Calculated properties

| formula | case | theory | remark | lg of the hydroxylated SiGe/Si₃N₄ uptake rate ratio at 250 °C | lg of the hydroxylated SiGe/Si₃N₄ uptake rate ratio at 400 °C | lg of the hydroxylated SiGe/Si₃N₄ uptake rate ratio at 550 °C |
|---|---|---|---|---|---|---|
| Si0.5Ge0.5(100), with OH on each dimer's Si and H on its Ge, on alternate sides of the row versus amorphous Si3N4 with 4.3 NH2 and 4.3 NH per nm² | initial uptake of MoF6 with no inhibitor, precursor partial pressure 10 Pa | transition-state theory on r²SCAN+rVV10 (no better than guessing on published processes) | this method missed its lab check on sticking probabilities; first steps on ideal surfaces, not a film's selectivity; one patch of a glass that a learned potential made; the slab has a lower form; this approach missed its lab check on selectivity | -0.2 | 0.0 | 0.0 |